DFT results

La2Ni3IrGa4 [No. 115] by r2SCAN -> density of states at the Fermi energy 0.65 per eV per atom
Rb4PbO3 [No. 61] by r2SCAN -> r2SCAN band gap without spin-orbit coupling 2.65 eV
Ti3Ta3Pt2 [No. 155] by r2SCAN -> imaginary part of the interband dielectric function at 3 eV 14, imaginary part of the interband dielectric function at 5 eV 13
RbNaZrCl6 [No. 163] by r2SCAN+rVV10 -> volume per atom 31.1 Å3/atom